DFT results

Task: estimate the r²SCAN result for a (110)-oriented surface of monoclinic C₂DyKO₆ (space group C2/c) (outermost layer O, subsurface K, from the bulk band edges) (remark: 4f levels left out).
Answer: VBM depth below vacuum 7.1 eV